First-principles data

Compound; Space group; Functional; Remark; Result
cubic perovskite cesium magnesium fluoride; -; DFT (LDA); -; "minimum optical phonon frequency ω_min at the Γ point (imaginary modes negative) 163.0 1/cm; mean electronic dielectric constant ε_∞ 2.546; directionally averaged long-wavelength refractive index 1.595; n_e − n_o 0.000"
In8P7As; Cm; DFT-PBEsol; doubtful; electron effective mass m* 0.21 mₑ